First-principles data

RPBE run on Zr4Al3 (P6/mmm), off-center Cl on Zr's site, the 2d Zr site (remark: not checked against measurements) finished: formation energy above that of the most favorable Cl site, at the Zr-rich extreme where the formation energy of a native defect falls to zero = 2.19 eV, formation energy above that of the most favorable Cl site, at the Al-rich extreme where the formation energy of a native defect falls to zero = 0.56 eV, relative formation energy of Cl (most stable site = 0) at chemical potentials midway between the two limits = 0.80 eV
r2SCAN meta-GGA run on zirconium trialuminide (I4/mmm), Cl on the Al site, D0_23-ordered, aluminum site at Wyckoff 4e (remark: not checked against measurements) finished: formation energy above that of the most favorable Cl site, at the Al-rich extreme where the formation energy of a native defect falls to zero = 2.13 eV, formation energy above that of the most favorable Cl site, at the Zr-rich extreme where the formation energy of a native defect falls to zero = 0.00 eV, relative formation energy of Cl (most stable site = 0) at chemical potentials midway between the two limits = 0.26 eV
r2SCAN meta-GGA run on HfSi2 (Cmcm), off-center Cl on Hf's site (remark: not checked against measurements) finished: formation energy above that of the most favorable Cl site, at the Hf-rich extreme where the formation energy of a native defect falls to zero = 3.19 eV, formation energy above that of the most favorable Cl site, at the Si-rich extreme where the formation energy of a native defect falls to zero = 0.43 eV, relative formation energy of Cl (most stable site = 0) at chemical potentials midway between the two limits = 1.81 eV
r2SCAN meta-GGA run on Zr2Si (I4/mcm), off-center Cl on Zr's site (remark: not checked against measurements) finished: formation energy above that of the most favorable Cl site, at the Zr-rich extreme where the formation energy of a native defect falls to zero = 5.39 eV, formation energy above that of the most favorable Cl site, at the Si-rich extreme where the formation energy of a native defect falls to zero = 0.00 eV, relative formation energy of Cl (most stable site = 0) at chemical potentials midway between the two limits = 2.39 eV
DFT (PBEsol) run on PtAl2 (Fm-3m), Cl at an interstitial site (Cl_i) (remark: not checked against measurements; a host atom left its site as it relaxed) finished: formation energy above that of the most favorable Cl site, at the Pt-rich extreme where the formation energy of a native defect falls to zero = 1.83 eV, formation energy above that of the most favorable Cl site, at the Al-rich extreme where the formation energy of a native defect falls to zero = 3.02 eV, relative formation energy of Cl (most stable site = 0) at chemical potentials midway between the two limits = 2.43 eV
DFT (PBEsol) run on Al8Mo3 (C2/m), off-center Cl on Mo's site, the 2a Mo site, cell with β = 101° (remark: not checked against measurements) finished: formation energy above that of the most favorable Cl site, at the Al-rich extreme where the formation energy of a native defect falls to zero = 0.32 eV, formation energy above that of the most favorable Cl site, at the Mo-rich extreme where the formation energy of a native defect falls to zero = 1.36 eV, relative formation energy of Cl (most stable site = 0) at chemical potentials midway between the two limits = 0.32 eV
r2SCAN meta-GGA run on Al3Hf (I4/mmm), Cl-for-Al substitution, Al 4d site, D0_22 structure (remark: not checked against measurements) finished: formation energy above that of the most favorable Cl site, at the Al-rich extreme where the formation energy of a native defect falls to zero = 0.96 eV, formation energy above that of the most favorable Cl site, at the Hf-rich extreme where the formation energy of a native defect falls to zero = 0.49 eV, relative formation energy of Cl (most stable site = 0) at chemical potentials midway between the two limits = 0.49 eV
RPBE run on CaSi (Cmcm), off-center Cl on Ca's site (remark: not checked against measurements) finished: formation energy above that of the most favorable Cl site, at the Ca-rich extreme where the formation energy of a native defect falls to zero = 3.74 eV, formation energy above that of the most favorable Cl site, at the Si-rich extreme where the formation energy of a native defect falls to zero = 0.00 eV, relative formation energy of Cl (most stable site = 0) at chemical potentials midway between the two limits = 1.52 eV
DFT (PBEsol) run on Cu3Al (Pmmn), Cl on Al's site, with the a axis shorter than b (remark: not checked against measurements) finished: formation energy above that of the most favorable Cl site, at the Cu-rich extreme where the formation energy of a native defect falls to zero = 0.00 eV, formation energy above that of the most favorable Cl site, at the Al-rich extreme where the formation energy of a native defect falls to zero = 0.43 eV, relative formation energy of Cl (most stable site = 0) at chemical potentials midway between the two limits = 0.03 eV
DFT (PBEsol) run on CoSi (P213), Cl at an interstitial site (Cl_i) (remark: not checked against measurements; a host atom left its site as it relaxed; may not be converged with the cell's size) finished: formation energy above that of the most favorable Cl site, at the Co-rich extreme where the formation energy of a native defect falls to zero = 5.59 eV, formation energy above that of the most favorable Cl site, at the Si-rich extreme where the formation energy of a native defect falls to zero = 3.70 eV, relative formation energy of Cl (most stable site = 0) at chemical potentials midway between the two limits = 4.57 eV
r2SCAN meta-GGA run on Al5Mo (R-3c), Cl at an interstitial site (Cl_i) (remark: not checked against measurements) finished: formation energy above that of the most favorable Cl site, at the Al-rich extreme where the formation energy of a native defect falls to zero = 2.52 eV, formation energy above that of the most favorable Cl site, at the Mo-rich extreme where the formation energy of a native defect falls to zero = 2.01 eV, relative formation energy of Cl (most stable site = 0) at chemical potentials midway between the two limits = 1.74 eV
RPBE run on PdSi (Pnma), Cl at the Si position (ClSi) (remark: not checked against measurements) finished: formation energy above that of the most favorable Cl site, at the Pd-rich extreme where the formation energy of a native defect falls to zero = 0.00 eV, formation energy above that of the most favorable Cl site, at the Si-rich extreme where the formation energy of a native defect falls to zero = 0.30 eV, relative formation energy of Cl (most stable site = 0) at chemical potentials midway between the two limits = 0.00 eV
DFT (PBEsol) run on PtSi (Pnma), Cl at the Si position (ClSi) (remark: not checked against measurements; the crystal distorts easily, so it may depend on the cell) finished: formation energy above that of the most favorable Cl site, at the Pt-rich extreme where the formation energy of a native defect falls to zero = 0.00 eV, formation energy above that of the most favorable Cl site, at the Si-rich extreme where the formation energy of a native defect falls to zero = 0.52 eV, relative formation energy of Cl (most stable site = 0) at chemical potentials midway between the two limits = 0.00 eV
RPBE run on HfAl (Cmcm), off-center Cl on Hf's site (remark: not checked against measurements) finished: formation energy above that of the most favorable Cl site, at the Hf-rich extreme where the formation energy of a native defect falls to zero = 2.41 eV, formation energy above that of the most favorable Cl site, at the Al-rich extreme where the formation energy of a native defect falls to zero = 0.06 eV, relative formation energy of Cl (most stable site = 0) at chemical potentials midway between the two limits = 1.23 eV
r2SCAN meta-GGA run on Al3Ta (I4/mmm), off-center Cl on Ta's site, D022 structure (remark: not checked against measurements) finished: formation energy above that of the most favorable Cl site, at the Al-rich extreme where the formation energy of a native defect falls to zero = 0.00 eV, formation energy above that of the most favorable Cl site, at the Ta-rich extreme where the formation energy of a native defect falls to zero = 0.32 eV, relative formation energy of Cl (most stable site = 0) at chemical potentials midway between the two limits = 0.00 eV
RPBE run on Mo5Si3 (I4/mcm), Cl at the Si position (ClSi), the 8h Si site (remark: not checked against measurements) finished: formation energy above that of the most favorable Cl site, at the Mo-rich extreme where the formation energy of a native defect falls to zero = 0.00 eV, formation energy above that of the most favorable Cl site, at the Si-rich extreme where the formation energy of a native defect falls to zero = 1.61 eV, relative formation energy of Cl (most stable site = 0) at chemical potentials midway between the two limits = 0.32 eV